First-principles data

| formula | system | method | remark | result |
|---|---|---|---|---|
| the gas-phase silylation MoOCl3 + Si2H6 → MoO(SiH3)Cl2 + SiH3Cl | - | transition-state theory with Eckart tunneling on PBE0-D3(BJ)//ωB97X-D3(BJ) | not checked against measurements | log₁₀ of the second-order rate constant (cm³ molecule⁻¹ s⁻¹) in the infinite-pressure limit at 100 °C -26.6; log₁₀ of the second-order rate constant (cm³ molecule⁻¹ s⁻¹) in the infinite-pressure limit at 200 °C -24.3; log₁₀ of the second-order rate constant (cm³ molecule⁻¹ s⁻¹) in the infinite-pressure limit at 300 °C -22.7; log₁₀ of the second-order rate constant (cm³ molecule⁻¹ s⁻¹) in the infinite-pressure limit at 400 °C -21.5 |
| the gas-phase oxidative addition Ir(acac)(CO) + N2H4 → Ir(acac)(NH2)2(CO) | acac: acetylacetonate | transition-state theory with Eckart tunneling on PW6B95-D3(BJ)//ωB97X-D3(BJ) | the same calculation in ωB97M-V missed its lab check on rates; spin-contaminated; may be far slower at low pressure | log₁₀ of the second-order rate constant (cm³ molecule⁻¹ s⁻¹) in the infinite-pressure limit at 100 °C -15.3; log₁₀ of the second-order rate constant (cm³ molecule⁻¹ s⁻¹) in the infinite-pressure limit at 200 °C -15.1; log₁₀ of the second-order rate constant (cm³ molecule⁻¹ s⁻¹) in the infinite-pressure limit at 300 °C -14.9; log₁₀ of the second-order rate constant (cm³ molecule⁻¹ s⁻¹) in the infinite-pressure limit at 400 °C -14.7 |
| ligand redistribution TaI5(g) + Al(C2H5)3(g) → Ta(C2H5)I4(g) + Al(C2H5)2I(g) | - | transition-state theory with Eckart tunneling on ωB97M-V//ωB97X-D3(BJ) | not checked against measurements; overstated, as the saddle lies below the reactants | log₁₀ of the second-order rate constant (cm³ molecule⁻¹ s⁻¹) in the infinite-pressure limit at 100 °C -12.2; log₁₀ of the second-order rate constant (cm³ molecule⁻¹ s⁻¹) in the infinite-pressure limit at 200 °C -13.1; log₁₀ of the second-order rate constant (cm³ molecule⁻¹ s⁻¹) in the infinite-pressure limit at 300 °C -13.7; log₁₀ of the second-order rate constant (cm³ molecule⁻¹ s⁻¹) in the infinite-pressure limit at 400 °C -14.1 |
| gas-phase ligand exchange Pt(MeCp)(CH3)3 + BCl3 → Pt(MeCp)(CH3)2Cl + BCl2CH3 | - | transition-state theory with Eckart tunneling on PW6B95-D3(BJ)//ωB97X-D3(BJ) | not checked against measurements; part of the path wasn't followed, so the barrier may be higher | log₁₀ of the second-order rate constant (cm³ molecule⁻¹ s⁻¹) in the infinite-pressure limit at 100 °C -25.9; log₁₀ of the second-order rate constant (cm³ molecule⁻¹ s⁻¹) in the infinite-pressure limit at 200 °C -23.8; log₁₀ of the second-order rate constant (cm³ molecule⁻¹ s⁻¹) in the infinite-pressure limit at 300 °C -22.5; log₁₀ of the second-order rate constant (cm³ molecule⁻¹ s⁻¹) in the infinite-pressure limit at 400 °C -21.5 |
| the gas-phase reaction Hf(N(CH3)2)4 + SiH3NHSiH3 → Hf(N(SiH3)2)(N(CH3)2)3 + HN(CH3)2 | second reactant: a molecular model of an imide bridge; surface modeled: silicon nitride | transition-state theory with Eckart tunneling on ωB97M-V//ωB97X-D3(BJ) | not checked against measurements; overstated, as the saddle lies below the reactants | log₁₀ of the second-order rate constant (cm³ molecule⁻¹ s⁻¹) in the infinite-pressure limit at 100 °C -15.9; log₁₀ of the second-order rate constant (cm³ molecule⁻¹ s⁻¹) in the infinite-pressure limit at 200 °C -16.0; log₁₀ of the second-order rate constant (cm³ molecule⁻¹ s⁻¹) in the infinite-pressure limit at 300 °C -16.0; log₁₀ of the second-order rate constant (cm³ molecule⁻¹ s⁻¹) in the infinite-pressure limit at 400 °C -15.9 |
| the gas-phase reaction MoF6 + Si(NH2)4 → Mo(NH2)F5 + SiF(NH2)3 | second reactant: a molecular model of an amino group; surface modeled: silicon nitride | transition-state theory with Eckart tunneling on ωB97M-V//ωB97X-D3(BJ) | not checked against measurements | log₁₀ of the second-order rate constant (cm³ molecule⁻¹ s⁻¹) in the infinite-pressure limit at 100 °C -17.9; log₁₀ of the second-order rate constant (cm³ molecule⁻¹ s⁻¹) in the infinite-pressure limit at 200 °C -17.4; log₁₀ of the second-order rate constant (cm³ molecule⁻¹ s⁻¹) in the infinite-pressure limit at 300 °C -17.1; log₁₀ of the second-order rate constant (cm³ molecule⁻¹ s⁻¹) in the infinite-pressure limit at 400 °C -16.8 |
| gas-phase reaction SiH3N(CH3)2 + HI → SiH2IN(CH3)2 + H2 | - | transition-state theory with Eckart tunneling on CCSD(T)//ωB97X-D3(BJ) | the same calculation in ωB97M-V missed its lab check on rates; its basis overbinds saddles with such heavy atoms, so the barrier is probably too low | log₁₀ of the second-order rate constant (cm³ molecule⁻¹ s⁻¹) in the infinite-pressure limit at 100 °C -29.6; log₁₀ of the second-order rate constant (cm³ molecule⁻¹ s⁻¹) in the infinite-pressure limit at 200 °C -26.2; log₁₀ of the second-order rate constant (cm³ molecule⁻¹ s⁻¹) in the infinite-pressure limit at 300 °C -23.9; log₁₀ of the second-order rate constant (cm³ molecule⁻¹ s⁻¹) in the infinite-pressure limit at 400 °C -22.3 |
| the gas-phase reaction Ru(chd)(CO)2 + SiF(OH)(OSiH3)2 → RuH(OSiF(OSiH3)2)(chd)(CO)2 | second reactant: a molecular model of a silanol beside a fluoride; surface modeled: silica; chd: 1,3-cyclohexadiene | transition-state theory with Eckart tunneling on PBE0-D3(BJ)//ωB97X-D3(BJ) | not checked against measurements; part of the path wasn't followed, so the barrier may be higher | log₁₀ of the second-order rate constant (cm³ molecule⁻¹ s⁻¹) in the infinite-pressure limit at 100 °C -26.8; log₁₀ of the second-order rate constant (cm³ molecule⁻¹ s⁻¹) in the infinite-pressure limit at 200 °C -24.9; log₁₀ of the second-order rate constant (cm³ molecule⁻¹ s⁻¹) in the infinite-pressure limit at 300 °C -23.6; log₁₀ of the second-order rate constant (cm³ molecule⁻¹ s⁻¹) in the infinite-pressure limit at 400 °C -22.7 |
| gas-phase reaction SiCl3(CH2CH2CH3) + cyclo[OSiH2OSiH2] → SiCl2(CH2CH2CH3)(OSiH2OSiH2Cl) | second reactant: a molecular model of a siloxane ring of two Si; surface modeled: silica | transition-state theory with Eckart tunneling on ωB97M-V//ωB97X-D3(BJ) | not checked against measurements | log₁₀ of the second-order rate constant (cm³ molecule⁻¹ s⁻¹) in the infinite-pressure limit at 100 °C -19.8; log₁₀ of the second-order rate constant (cm³ molecule⁻¹ s⁻¹) in the infinite-pressure limit at 200 °C -18.9; log₁₀ of the second-order rate constant (cm³ molecule⁻¹ s⁻¹) in the infinite-pressure limit at 300 °C -18.3; log₁₀ of the second-order rate constant (cm³ molecule⁻¹ s⁻¹) in the infinite-pressure limit at 400 °C -17.8 |
| YCl3 + SiH4 → Y(SiH3)Cl2 + HCl (silylation, gas phase) | - | transition-state theory with Eckart tunneling on PW6B95-D3(BJ)//ωB97X-D3(BJ) | not checked against measurements; in ωB97M-V at 300 °C it's limited by the products' separation, so only an upper bound | log₁₀ of the second-order rate constant (cm³ molecule⁻¹ s⁻¹) in the infinite-pressure limit at 100 °C -39.6; log₁₀ of the second-order rate constant (cm³ molecule⁻¹ s⁻¹) in the infinite-pressure limit at 200 °C -32.9; log₁₀ of the second-order rate constant (cm³ molecule⁻¹ s⁻¹) in the infinite-pressure limit at 300 °C -28.5; log₁₀ of the second-order rate constant (cm³ molecule⁻¹ s⁻¹) in the infinite-pressure limit at 400 °C -25.4 |
| the gas-phase abstraction MoOF4 + CH3 → MoOF3 + CH3F | - | transition-state theory with Eckart tunneling on PW6B95-D3(BJ)//ωB97X-D3(BJ) | not checked against measurements | log₁₀ of the second-order rate constant (cm³ molecule⁻¹ s⁻¹) in the infinite-pressure limit at 100 °C -14.8; log₁₀ of the second-order rate constant (cm³ molecule⁻¹ s⁻¹) in the infinite-pressure limit at 200 °C -14.3; log₁₀ of the second-order rate constant (cm³ molecule⁻¹ s⁻¹) in the infinite-pressure limit at 300 °C -13.9; log₁₀ of the second-order rate constant (cm³ molecule⁻¹ s⁻¹) in the infinite-pressure limit at 400 °C -13.6 |
| the gas-phase protolysis Pt(CH3)2(cod) + CH3OH → Pt(CH3O)(CH3)(cod) + CH4 | cod: 1,5-cyclooctadiene | transition-state theory with Eckart tunneling on PBE0-D3(BJ)//ωB97X-D3(BJ) | the same calculation in ωB97M-V missed its lab check on rates | log₁₀ of the second-order rate constant (cm³ molecule⁻¹ s⁻¹) in the infinite-pressure limit at 100 °C -31.2; log₁₀ of the second-order rate constant (cm³ molecule⁻¹ s⁻¹) in the infinite-pressure limit at 200 °C -27.9; log₁₀ of the second-order rate constant (cm³ molecule⁻¹ s⁻¹) in the infinite-pressure limit at 300 °C -25.7; log₁₀ of the second-order rate constant (cm³ molecule⁻¹ s⁻¹) in the infinite-pressure limit at 400 °C -24.1 |
| the gas-phase ligand exchange InCl3 + SiH2Cl2 → InHCl2 + SiHCl3 | - | transition-state theory with Eckart tunneling on ωB97M-V//ωB97X-D3(BJ) | not checked against measurements | log₁₀ of the second-order rate constant (cm³ molecule⁻¹ s⁻¹) in the infinite-pressure limit at 100 °C -24.8; log₁₀ of the second-order rate constant (cm³ molecule⁻¹ s⁻¹) in the infinite-pressure limit at 200 °C -22.7; log₁₀ of the second-order rate constant (cm³ molecule⁻¹ s⁻¹) in the infinite-pressure limit at 300 °C -21.3; log₁₀ of the second-order rate constant (cm³ molecule⁻¹ s⁻¹) in the infinite-pressure limit at 400 °C -20.3 |
| gas-phase reaction CoCp(CO)2 + Si(OH)4 → Co(OSi(OH)3)(CO)2 + CpH | second reactant: a molecular model of a silanol, in a model with no Si-H; surface modeled: silica | transition-state theory with Eckart tunneling on ωB97M-V//ωB97X-D3(BJ) | not checked against measurements; needs a change of spin, so may be far slower | log10 k_HPL (triplet pathway, T = 100 °C, k in cm³/molecule/s) -25.0; log10 k_HPL (triplet pathway, T = 200 °C, k in cm³/molecule/s) -22.7; log10 k_HPL (triplet pathway, T = 300 °C, k in cm³/molecule/s) -21.2; log10 k_HPL (triplet pathway, T = 400 °C, k in cm³/molecule/s) -20.1 |
| gas-phase oxidative-addition pathway from RhCl(PF3)2 + N2H4 to Rh(NH2)2Cl(PF3)2 | - | transition-state theory with Eckart tunneling on PBE0-D3(BJ)//ωB97X-D3(BJ) | the same calculation in ωB97M-V missed its lab check on rates; spin-contaminated; needs a change of spin, so may be far slower; may be far slower at low pressure; the pair may be trapped as a complex | log10 k_HPL (singlet pathway, T = 100 °C, k in cm³/molecule/s) -22.7; log10 k_HPL (singlet pathway, T = 200 °C, k in cm³/molecule/s) -21.0; log10 k_HPL (singlet pathway, T = 300 °C, k in cm³/molecule/s) -19.8; log10 k_HPL (singlet pathway, T = 400 °C, k in cm³/molecule/s) -19.0 |
| gas-phase reaction TiF4 + N2H4 → Ti(NH2NH)F3 + HF | - | transition-state theory with Eckart tunneling on PW6B95-D3(BJ)//ωB97X-D3(BJ) | the same calculation in ωB97M-V missed its lab check on rates | log₁₀ of the second-order rate constant (cm³ molecule⁻¹ s⁻¹) in the infinite-pressure limit at 100 °C -19.2; log₁₀ of the second-order rate constant (cm³ molecule⁻¹ s⁻¹) in the infinite-pressure limit at 200 °C -18.0; log₁₀ of the second-order rate constant (cm³ molecule⁻¹ s⁻¹) in the infinite-pressure limit at 300 °C -17.2; log₁₀ of the second-order rate constant (cm³ molecule⁻¹ s⁻¹) in the infinite-pressure limit at 400 °C -16.7 |